Simulation summary

[r2SCAN+rVV10] rhombohedral thallium niobate [R3̄]: Vzz(O) = 1.66 ×10²¹ V/m², (Vxx − Vyy)/Vzz at the O site = 0.88, absolute value of eQV_zz/h at the oxygen nucleus = 1.03 MHz, maximum oxygen nuclear quadrupole resonance (NQR) frequency = 0.277 MHz
[DFT (r2SCAN)] La2Sc2As2O [I4/mmm]: Vzz(O) = 1.85 ×10²¹ V/m², (Vxx − Vyy)/Vzz at the O site = 0.00, absolute value of eQV_zz/h at the oxygen nucleus = 1.15 MHz, maximum oxygen nuclear quadrupole resonance (NQR) frequency = 0.344 MHz
[r2SCAN+rVV10] PbSiSe3 [C2/m]: Vzz(Pb) = 21.4 ×10²¹ V/m², (Vxx − Vyy)/Vzz at the Pb site = 0.91, Vzz(Si) = -3.09 ×10²¹ V/m², (Vxx − Vyy)/Vzz at the Si site = 0.66
[DFT (r2SCAN)] tetragonal MgIn₉Bi₂ [P4/mmm]: Vzz(Mg) = 0.17 ×10²¹ V/m², (Vxx − Vyy)/Vzz at the Mg site = 0.00, absolute value of eQV_zz/h at the magnesium nucleus = 0.831 MHz, maximum magnesium nuclear quadrupole resonance (NQR) frequency = 0.249 MHz, Vzz(Bi) = 14.1 ×10²¹ V/m², (Vxx − Vyy)/Vzz at the Bi site = 0.00
[DFT (r2SCAN)] BaRhPF [P4/nmm]: Vzz(Ba) = -8.09 ×10²¹ V/m², (Vxx − Vyy)/Vzz at the Ba site = 0.00, absolute value of eQV_zz/h at the barium nucleus = 46.2 MHz, maximum barium nuclear quadrupole resonance (NQR) frequency = 23.1 MHz, Vzz(Rh) = 0.47 ×10²¹ V/m², (Vxx − Vyy)/Vzz at the Rh site = 0.00
[DFT (r2SCAN)] rhombohedral Hf₁₂ZrN₇ [R3̄]: Vzz(Zr) = 0.31 ×10²¹ V/m², (Vxx − Vyy)/Vzz at the Zr site = 0.00, absolute value of eQV_zz/h at the zirconium nucleus = 1.31 MHz, maximum zirconium nuclear quadrupole resonance (NQR) frequency = 0.393 MHz
[r2SCAN+U] orthorhombic CeEuAl₃O₇ [Cmm2]: Vzz(Eu) = -15.9 ×10²¹ V/m², (Vxx − Vyy)/Vzz at the Eu site = 0.07, absolute value of eQV_zz/h at the europium nucleus = 348 MHz, maximum europium nuclear quadrupole resonance (NQR) frequency = 104 MHz
[DFT (r2SCAN)] orthorhombic PuNiC₂ [Amm2]: Vzz(Ni) = 2.09 ×10²¹ V/m², (Vxx − Vyy)/Vzz at the Ni site = 0.24, absolute value of eQV_zz/h at the nickel nucleus = 8.18 MHz, maximum nickel nuclear quadrupole resonance (NQR) frequency = 4.13 MHz, Vzz(C) = -2.63 ×10²¹ V/m², (Vxx − Vyy)/Vzz at the C site = 0.26